Compound; Space group; System; Method; Remark; Zirconium-91 principal hyperfine coupling (smallest in magnitude) [MHz]; ⁹¹Zr principal hyperfine coupling constant of intermediate magnitude [MHz]; A(⁹¹Zr) principal value (largest in magnitude) [MHz]
monoclinic ZrO₂; P2₁/c, #14; vanadium replacing Zr, charge -1, spin 1, about C1 symmetry, nucleus: Zr with 7 O at 2.08 to 2.27 Å, 3.42 Å from the atom with the most spin; HSE06 hybrid DFT; "hardly checked against measurements for such a metal; the isotropic part is numerically unsure by about 3 MHz; the isotropic part lacks core polarization"; -1.91; -2.16; -2.86